Simulation summary

crystal, system, functional, remark, result
low-density amorphous InGaZnO₄ (4.75 g/cm³), "O atom (neighbours Zn at 1.80 Å (which has 3 O), Zn at 1.84 Å (3 O), In at 2.13 Å (6 O); 3.55 Å from the defect) at an O vacancy holding one H (charge +1; as H on metal; the missing O was bonded to 2 In and 1 Zn; nearest metals In at 1.7 Å, In at 2.4 Å, Ga at 3.1 Å, Zn at 3.3 Å and In at 3.6 Å)", LAK on r²SCAN geometries, such values missed their lab check; a learned potential made the glass, ¹⁷O quadrupolar coupling constant C_Q 3.61 MHz; asymmetry parameter η of the electric field gradient tensor 0.60
"In-Ga-Zn oxide (amorphous, 1:3:2 metal atomic ratio)", "O atom (bonded to 1 Ga and 3 Zn; 3.13 Å from the defect) at an O vacancy (charge +2; the missing O was bonded to 1 In, 1 Ga and 2 Zn; nearest metals In at 2.4 Å, Zn at 2.5 Å, Zn at 2.8 Å, Ga at 3.0 Å and Ga at 3.3 Å)", HSE06 on r²SCAN geometries, such values missed their lab check; a learned potential made the glass, ¹⁷O quadrupolar coupling constant C_Q -3.09 MHz
"In-Ga-Zn oxide (amorphous, 2:2:1 metal atomic ratio)", "O atom (bonded to 3 In; 3.07 Å from the defect) at interstitial H (charge +1; as a hydroxyl; nearest metals Ga at 2.4 Å, In at 2.6 Å, In at 2.7 Å, In at 3.0 Å and Ga at 3.3 Å)", LAK on r²SCAN geometries, such values missed their lab check; a learned potential made the glass; includes a lasting rearrangement of the glass, ¹⁷O quadrupolar coupling constant C_Q -3.17 MHz